Computed values

crystal & system & theory & transition-state interatomic distance of the H–N bond made in the reaction [angstrom] & transition-state interatomic distance of the Ti–O bond made in the reaction [angstrom] & d(O–H) at the TS (bond cleaved) [angstrom] & d(Ti–N) at the TS (bond cleaved) [angstrom] & lower bound on ν$_{imag}$ at the transition state [cm-1] \\
\hline
Ge(100)-(2×1):OH,H with one OH and one H per dimer and the OH groups aligned along one side of the row & reaction O-H* + Ti(NMe2)4 → O-Ti(NMe2)3* + HNMe2 (first ligand exchange), A = 1.28 nm² per surface cell & r²SCAN+rVV10 & 1.24 & 3.36 & 1.26 & 2.07 & 507 \\